Calculated properties

Within r²SCAN, Mo₃Ir (Pm3̄n) (under 7.5 GPa pressure) is found to have a density of states within about 0.2 eV of the Fermi level of 1.006 states/eV per atom.

SnSi₄Ge₂C (Pm) ((001) plane strained biaxially by +2%, remaining dimensions unchanged) was studied in AM05, where its density of states within about 0.2 eV of the Fermi level equals 0.122 states/eV per atom.

ScAlGa (Cmcm) was studied in HSE06, where its density of states within about 0.2 eV of the Fermi level equals 0.411 states/eV per atom, its shear modulus (Hill average) equals 54.62 GPa, its Young's modulus (Hill average) equals 135.7 GPa, its Poisson's ratio (Hill average) equals 0.243, its longitudinal speed of sound in a polycrystal equals 6.126 km/s and its transverse speed of sound in a polycrystal equals 3.571 km/s.

MoRh₂ (Immm) was studied in r2SCAN-L, where its density of states within about 0.2 eV of the Fermi level equals 1.111 states/eV per atom and its mean Fermi velocity equals 3.764 10⁵ m/s.